Mg2CuIn (I4/mmm)
functional: r2SCAN
intraband plasma frequency: 7.66 eV
rms Fermi velocity ⟨v_F²⟩^(1/2): 11.7 ×10⁵ m/s
ρ0 × λ: 10.4 ×10⁻¹⁶ Ω m²
minimum plasma energy ħω_p: 7.18 eV
maximum Drude plasma frequency: 7.89 eV
electrical resistivity times electron mean free path (ρ·λ) for transport along the best axis: 9.98 ×10⁻¹⁶ Ω m²